{"compound": "orthorhombic Sr3Ga2N4", "space_group": "Pnna, no. 52", "method": "HSE06 hybrid DFT", "calculated direct band gap [eV]": 2.76}